{"compound": "NiVSe3", "space_group": "Ama2, orthorhombic", "method": "r2SCAN+rVV10", "resistivity times mean free path along worst axis [×10⁻¹⁶ Ω m²]": 92.9}
{"compound": "D023-ZrGa3", "space_group": "I4/mmm", "method": "DFT-r2SCAN", "resistivity times mean free path along worst axis [×10⁻¹⁶ Ω m²]": 31.6}
{"compound": "Ta3CS3", "space_group": "P21/m", "method": "DFT-r2SCAN", "resistivity times mean free path along worst axis [×10⁻¹⁶ Ω m²]": 110}
{"compound": "Ca2PdAu3Zn4", "space_group": "P-4m2, tetragonal", "method": "DFT-r2SCAN", "resistivity times mean free path along worst axis [×10⁻¹⁶ Ω m²]": 19.5}
{"compound": "Sc3Ir2PdAl3", "space_group": "P-62m, hexagonal", "method": "DFT-r2SCAN", "resistivity times mean free path along worst axis [×10⁻¹⁶ Ω m²]": 35.5}
{"compound": "Li5URh6", "space_group": "Cmmm, orthorhombic", "method": "DFT-r2SCAN", "resistivity times mean free path along worst axis [×10⁻¹⁶ Ω m²]": 11.4}
{"compound": "CeRh6Ge4", "space_group": "P-6m2, hexagonal", "method": "DFT-r2SCAN", "resistivity times mean free path along worst axis [×10⁻¹⁶ Ω m²]": 32.9}
{"compound": "Mg6In12Ga", "space_group": "R-3", "method": "DFT-r2SCAN", "resistivity times mean free path along worst axis [×10⁻¹⁶ Ω m²]": 13.3}
{"compound": "TaCoNi14", "space_group": "Amm2, orthorhombic", "method": "DFT-r2SCAN", "resistivity times mean free path along worst axis [×10⁻¹⁶ Ω m²]": 15.5, "spin polarisation of current [%]": 23}
{"compound": "La2Mn2Co15", "space_group": "R-3m", "method": "DFT-r2SCAN", "resistivity times mean free path along worst axis [×10⁻¹⁶ Ω m²]": 21.9, "spin polarisation of current [%]": 81}
{"compound": "HfZr2", "space_group": "Cmcm, orthorhombic", "method": "DFT-r2SCAN", "resistivity times mean free path along worst axis [×10⁻¹⁶ Ω m²]": 24.7}
{"compound": "PaPd6Tl", "space_group": "P4/mmm, tetragonal", "method": "DFT-r2SCAN", "resistivity times mean free path along worst axis [×10⁻¹⁶ Ω m²]": 92.0}